wurtzite Al0.75Sc0.25N with Si on 4.17% of the cation sites and C on 4.17% of the anion sites, stress-free, one quasi-random Al34Sc12Si2C2N46 cell, single domain by r²SCAN+rVV10 (remark: this method missed its lab check) → piezoelectric coefficient d<sub>33</sub> 16.2 pm/V, piezoelectric coefficient d<sub>31</sub> -5.8 pm/V, piezoelectric coefficient d<sub>15</sub> -2.3 pm/V, thin-film piezoelectric coefficient d33,f along c, substrate-clamped 9.97 pm/V
orthorhombic Si<sub>2</sub>N<sub>2</sub>O [Cmc2<sub>1</sub>, no. 36], point defect P<sub>Si</sub>, charge -2, spin 1/2, about C1 symmetry, nucleus: Si with 1 O at 1.62 Å and 3 N at 1.72 to 1.74 Å, 2.74 Å from the atom with the most spin by hybrid DFT (HSE06) (remark: this charge is never the stable one; the isotropic part lacks core polarization) → isotropic part of the ²⁹Si hyperfine tensor -10.4 MHz, ²⁹Si dipolar hyperfine coupling T (A∥ = a<sub>iso</sub> + 2T) -0.83 MHz
free-standing HfO<sub>2</sub> slab (parent phase: monoclinic P21/c, orientation: (100), cation layers: 6), H<sub>2</sub>O uptake: 4 per 27 Å² per face by HSE06 on r²SCAN+rVV10 geometries (remark: not checked against measurements; some molecules are loosely bound and turn easily; sensitive to the arrangement of H; the k-mesh can miss a band edge) → electron affinity from the bulk CBM, averaged over both surfaces 2.88 eV
amorphous AlOF, ligand transfer F* + Si(CH3)4 → CH3* + SiF(CH3)3, which hands CH3 to a top Al atom (originally bonded to 4 F and 2 O), 1.39 nm² supercell by r²SCAN+rVV10 (remark: one site of one small amorphous model; the starting site has a lower form) → interatomic C-Al distance in the activated complex (bond made by the reaction) 2.01 Å, interatomic Si-F distance in the activated complex (bond made by the reaction) 2.00 Å, r(Si-C) at the TS, bond broken 2.60 Å, r(F-Al) at the TS, bond broken 3.21 Å, ω<sub>imag</sub> at the TS, lower bound on its absolute value 127 cm^-1
Si vacancy with added H near the interface of HfO2/SiO2 on Si0.75Ge0.25(001) strained to Si, 3.1 Å into the Si<sub>0.75</sub>Ge<sub>0.25</sub> from interface 1, its upper (001) face against SiO<sub>2</sub> by DFT (r2SCAN) (remark: one site in one model; the defect moves or rebonds away from this site; an unsure charge correction; not checked against measurements) → binding energy relative to an isolated H atom (positive if bound) with the Fermi level at the valence band maximum of Si<sub>0.75</sub>Ge<sub>0.25</sub> 0.19 eV, BE w.r.t. free H atom (positive = bound, midgap E<sub>F</sub> in Si<sub>0.75</sub>Ge<sub>0.25</sub>) -0.89 eV, H removal energy referenced to the free atom at E<sub>F</sub> = E<sub>v</sub> + E<sub>g</sub> of Si<sub>0.75</sub>Ge<sub>0.25</sub> (positive if bound) -1.75 eV
amorphous SiO2 with 4.1 OH per nm², WF6 adsorbed, 1.45 nm² cell, gas at 10 Pa by transition-state theory on optB88-vdW//r²SCAN+rVV10 (remark: not checked against measurements; one patch of a glass that a learned potential made; the slab has a lower form) → log₁₀ of the equilibrium fractional surface coverage of the undissociated molecule at 250 °C, reactions excluded -6.3
the gas-phase ion-pair formation e⁻ + Pt(MeCp)Me2 → PtMe2⁺ + MeCp⁻ + e⁻ by PBE0-D3(BJ)//ωB97X-D3(BJ) (remark: not checked against measurements) → E<sub>th</sub> (thermochemical, 0 K) 9.05 eV
Ti_i (within the layer) in free-standing single-layer InSe by hybrid DFT (HSE06) (remark: the same atoms are lower as another defect; such values missed their lab check) → trap level E<sub>t</sub> − E<sub>v</sub> (0/+) 1.31 eV, trap depth E<sub>c</sub> − E<sub>t</sub> (0/+) 0.96 eV, (+1/0) transition level referenced to vacuum -5.13 eV, trap level E<sub>t</sub> − E<sub>v</sub> (−/0) 2.03 eV, trap depth E<sub>c</sub> − E<sub>t</sub> (−/0) 0.24 eV, (0/-1) transition level referenced to vacuum -4.41 eV
the Σ11 (332)[1-10] symmetric tilt grain boundary in diamond-cubic Si by DFT (r2SCAN) (remark: may depend on the cell's size) → radius of the largest empty sphere, measured to the nearest atom center 2.64 Å
Hf(OEt)4 adsorbed on bare TiN(100), molecular adsorbate, areal density 0.56 nm⁻² by r²SCAN+rVV10 → adsorption-induced deformation energy of the surface 0.70 eV, adsorbate preparation energy 2.96 eV, interaction energy (E<sub>int</sub>) of the distorted fragments, adsorbate and surface -7.66 eV, E<sub>c</sub>^nl contribution to E<sub>ads</sub> -1.19 eV
gas-phase dissociative electron attachment e⁻ + TiMeF3 → TiMeF2 + F⁻ by B2GP-PLYP-D3(BJ)//ωB97X-D3(BJ) (remark: not checked against measurements) → E<sub>th</sub> (thermochemical, 0 K) 2.67 eV
amorphous ternary oxide containing indium and gallium in a mole ratio of 1 to 2, Ga atom (with a share of the trapped electrons; neighbours O at 1.89, 1.92 and 1.94 Å; nearest metal Ga at 2.72 Å; 1.59 Å from the defect) at an O vacancy (charge 0; the missing O was bonded to 1 In and 2 Ga; nearest metals Ga at 1.6 Å, Ga at 1.7 Å, In at 2.2 Å, In at 3.3 Å and Ga at 3.5 Å) by DFT (r2SCAN) (remark: a learned potential made the glass) → Δn<sub>s</sub> in the atomic sphere relative to the same atom without the defect 0.11
Si dangling bond with two Si back bonds and one O back bond near the Si(001)/HfO<sub>2</sub> interface after H addition, 0.5 Å below the upper HfO<sub>2</sub>/Si(001) interface (interface 1), in the Si by DFT (r2SCAN) (remark: one site in one model; a lower structure may be missing; the same calculation in HSE06 missed its lab check) → E(products) − E(reactants) for passivation by atom exchange with molecular H<sub>2</sub>, with ε<sub>F</sub> at silicon midgap -1.29 eV
free-standing pristine h-BN monolayer with one In adatom by rev-vdW-DF2 on r²SCAN+rVV10 geometries (remark: not checked against measurements) → permeation barrier across the sheet, referenced to the landing site 8.98 eV
SiH(GeH<sub>3</sub>)(SiH<sub>3</sub>)-GeH<sub>3</sub> + H<sub>2</sub>O<sub>2</sub> reaction in water (Si–Ge bond oxidation, cluster model of SiGe), with 3 extra explicit solvent waters and 1 molar etchant, an alternative (concerted oxidation) to the lowest-lying pathway found by ωB97M-V/C-PCM//B3LYP-D4 (remark: this method missed its lab check; ωB97M-V's barriers for Ge and SiGe are far above those from measured etch rates) → Δ‡G at 25 °C (greatest increase from the reactants or any preceding local minimum) 158.8 kJ mol⁻¹
(411) twin boundary in θ-CuAl2 by DFT (r2SCAN) (remark: may include another fault beside the boundary) → minimum Al-Al distance 2.66 Å, shortest Al-Cu contact 2.38 Å, minimum Cu-Cu distance 2.37 Å
scission of surface-bound CH<sub>3</sub>CH into surface-bound CH<sub>3</sub> and CH on Cu(111) by harmonic transition-state theory on RPBE//rev-vdW-DF2 → log10 of the forward rate constant in s⁻¹ at 200 °C -1.9, log10 of the forward rate constant in s⁻¹ at 300 °C 0.6, log10 of the forward rate constant in s⁻¹ at 400 °C 2.4, base-10 logarithm of the per-site reverse rate constant in s⁻¹ at 300 °C and unit coverages 8.3
vacancy-compensated Y-doped Pca2₁ Hf<sub>0.5</sub>Zr<sub>0.5</sub>O<sub>2</sub>, Y on 6.25% of cation sites and vacancies on 1.56% of O sites, (001) epitaxial film, biaxial strain of 0%, alloy modelled by one Hf<sub>15</sub>Zr<sub>15</sub>Y<sub>2</sub>O<sub>63</sub> SQS, spatially uniform switching where the spacer layers turn polar and the polar layers turn into spacers by r²SCAN+rVV10 (remark: this method missed its lab check; real films switch at far lower fields) → E<sub>c</sub> (intrinsic, max. path slope, forward) 10.7 MV/cm, homogeneous-switching coercive field from the path's steepest slope, backward 8.1 MV/cm
amorphous ternary oxide containing indium and gallium in a mole ratio of 1 to 1, In atom (neighbours O at 2.06, 2.11, 2.20, 2.23 and 2.43 Å; nearest metal Ga at 3.08 Å; 2.0 Å from the defect) at an O vacancy (charge +1; the missing O was bonded to 2 In and 1 Ga; nearest metals In at 1.9 Å, In at 2.0 Å, Ga at 2.3 Å, Ga at 3.6 Å and Ga at 3.6 Å) by DFT (r2SCAN) (remark: not checked against measurements; a learned potential made the glass; this method's Ga and In couplings were 30 to 70% too small in two measured radicals; the isotropic part lacks core polarization; this form is never the stable one in HSE06) → A<sub>iso</sub>(¹¹⁵In) 966 MHz, smallest-magnitude eigenvalue of the In-115 hyperfine matrix 928 MHz, principal ¹¹⁵In hyperfine coupling constant of intermediate magnitude 929 MHz, largest-magnitude principal value of the ¹¹⁵In hyperfine tensor 1040 MHz
B2 ScCu [Pm-3m, no. 221] by hybrid DFT (HSE06) (remark: not checked against measurements) → areal ballistic conductance for transport normal to the (001) plane 0.753 ×10¹⁵ S/m², areal ballistic conductance for transport normal to the (110) plane 0.841 ×10¹⁵ S/m², areal ballistic conductance for transport normal to the (111) plane 0.874 ×10¹⁵ S/m², ballistic conductance per area, mean over all planes 0.833 ×10¹⁵ S/m²
gaseous HfCl3(NEt2), name: trichloro(diethylamido)hafnium by ωB97X-D3(BJ) → Hirshfeld charge of the hafnium atom 0.64 e, minimum Hirshfeld atomic charge q(Cl) -0.22 e, highest Hirshfeld charge on any Cl atom -0.19 e, total Hirshfeld charge of the N(C2H5)2 fragment -0.02 e
diamond (C), point defect Li<sub>C</sub>, most stable configuration of each charge state by DD-r²SCAN (remark: the spin is unsure) → lowest eigenvalue of the elastic dipole tensor in charge state +1, with the Fermi level at the VBM (positive for lattice expansion) 4.9 eV, elastic dipole P<sub>mid</sub> (intermediate eigenvalue, positive for outward expansion of the crystal), charge +1, E<sub>F</sub> = VBM 22.6 eV, maximum eigenvalue of the elastic dipole tensor P<sub>ij</sub> for q = +1 and E<sub>F</sub> = E<sub>VBM</sub> (positive = expansive) 22.6 eV
CNH<sub>2</sub> adsorbed on the Si-terminated TaSi<sub>2</sub>(10-12) surface by r²SCAN+rVV10//rev-vdW-DF2 (remark: the same calculation in rev-vdW-DF2 missed its lab check; the surface itself rearranges) → formation energy relative to CH<sub>4</sub>(g), NH<sub>3</sub>(g) and H<sub>2</sub>(g) 1.32 eV
[Fe(C<sub>2</sub>H<sub>7</sub>O<sub>7</sub>P<sub>2</sub>)(OH)(H<sub>2</sub>O)<sub>4</sub>]⁺ in aqueous solution, octahedral, sextet, ligand bound by 1 phosphoryl O, protonated at alcohol O and phosphoryl O ×3; ligand, in any protonation state: 1-hydroxyethane-1,1-diphosphonate by ωB97M-V/SMD//B3LYP-D4 with no outer waters → HOMO energy -10.079 eV, E(LUMO) (may correspond to a diffuse state) -1.464 eV, continuum-model energy of solvation -488.2 kJ mol⁻¹, electric dipole moment with respect to the center of mass 27.21 D